Computed values

According to DFT-HSE06, Ti<sub>3</sub>Mo<sub>5</sub> [P-4m2] has a density of states within about 0.2 eV of the Fermi level of 0.951 states/eV per atom.
According to HSE03, ZrTaSnSe<sub>6</sub> [P3m1] has a density of states within about 0.2 eV of the Fermi level of 0.264 states/eV per atom.
According to DFT-r2SCAN, CsZnAs [C2/m] (pressurized to 2 GPa) has a longest distance from As to its first shell of neighbours of 2.573 Å and a change in volume of -8.312 %.
According to DFT (LDA), NiAlAs [F-43m] (in the unit cell of NiAlP) has a density of states within about 0.2 eV of the Fermi level of 0.195 states/eV per atom, a mean Fermi velocity of 5.732 10⁵ m/s and a largest spin moment on one atom of 0.000 μB.
At the DFT-r2SCAN level, ZrAuIn [F-43m] shows an energy of formation of -0.6 eV/atom.
According to SevenNet-l3i5 (machine-learned potential), Zn3SeC3 [P-6m2] has an energy of formation of 0.5 eV/atom.
At the DFT-PBEsol level, HfGe [Cmcm] shows a density of states within about 0.2 eV of the Fermi level of 0.313 states/eV per atom, a Drude plasma energy (mean over directions) of 3.717 eV and a resistivity times mean free path, ρλ (mean over directions) of 21.54 10⁻¹⁶ Ω m².
According to DFT-PBEsol, Sc<sub>2</sub>SnSeS<sub>3</sub> [Cm] (remark: doubtful: the gap is so narrow that the bands may be inverted) has a hole mass (harmonic mean over directions) of 0.813 m_e.
According to DFT-r2SCAN, Mg2LaCu2 [I4/mmm] has a resistivity times mean free path, ρλ (along c) of 10.58 10⁻¹⁶ Ω m².
As measured, HfO2 (phase not stated) has a band gap of 5.68 eV (approximate value). According to GLLB-SC, ferroelectric orthorhombic hafnium dioxide has a theoretical band gap of 7.5 eV.
According to BLYP, AlB2-type CaSi2 [P6/mmm] (at 5 GPa) has a density of states within about 0.2 eV of the Fermi level of 0.536 states/eV per atom and a mean Fermi velocity of 6.316 10⁵ m/s.
At the DFT (LDA) level, CeAu2Cd [#225] shows a largest spin moment on one atom of 0.000 μB.
According to PET-MAD-S 1.6 (machine-learned potential), TlSiP [R3m] has a volume of 25 Å³/atom.
According to DFT-r2SCAN, ScZr4Ga [Cmmm] has a density of 6.114 g/cm³, a mean distance to the nearest neighbour of 3.038 Å, a lattice constant a of 4.472 Å, a lattice constant b of 14.19 Å, a lattice constant c of 4.104 Å and a mean distance from the Ga site to its 12 nearest neighbours of 3.132 Å.
According to DFT-r2SCAN, FrLuSe2 [R-3m] (+0.8% biaxial strain in the (10-10) plane) has an energy relative to the unstrained cell of 1.068 meV/atom and a mean in-plane stress, positive in tension of 0.661 GPa.
According to DFT-r2SCAN, InGaB<sub>2</sub>As<sub>3</sub>Sb [Cm] has a volume of 20 Å³/atom.